Calculated properties

Task: estimate the HSE06 result for MgAl2Te2Se2 (space group P1).
Answer: calculated smallest direct gap 3.20 eV, bandgap calculated with spin–orbit coupling (SOC) 3.01 eV and calculated minimum vertical band gap in the presence of SOC 3.04 eV

Q: What does HSE06 give for BiAuOS (space group C2/m)?
A: The calculated smallest direct gap is 0.82 eV and the bandgap calculated with spin–orbit coupling (SOC) is 0.00 eV.

Q: What does r2SCAN give for Li6CuO4 (space group P42/nmc)?
A: The calculated smallest direct gap is 0.98 eV.

Task: estimate the HSE06 result for C12H14O2S (space group P-1).
Answer: calculated smallest direct gap 4.50 eV and bandgap calculated with spin–orbit coupling (SOC) 4.41 eV

Task: estimate the r2SCAN result for Na2YbMoO4(PO4) (space group Ibca).
Answer: calculated smallest direct gap 1.04 eV and bandgap calculated with spin–orbit coupling (SOC) 0.80 eV

Task: estimate the HSE06 result for Na3Cr2TiTe6 (space group C2/m).
Answer: calculated smallest direct gap 0.80 eV

Task: estimate the HSE06 result for SrMnF6 (space group P-31c).
Answer: calculated smallest direct gap 5.69 eV

Task: estimate the HSE06 result for Ag2SnGeS4 (space group Pmn2_1).
Answer: calculated smallest direct gap 2.43 eV, bandgap calculated with spin–orbit coupling (SOC) 2.17 eV and calculated minimum vertical band gap in the presence of SOC 2.36 eV